With DFT-PBEsol, we obtain for Ta<sub>Zr</sub> (site 2 of 2) in Zr<sub>2</sub>Ti<sub>2</sub>Mg<sub>3</sub>Cd (#107) (25% Ta-doped) an electronic DOS in a window of about ±0.4 eV centered on the Fermi energy of 0.721 states/eV per atom.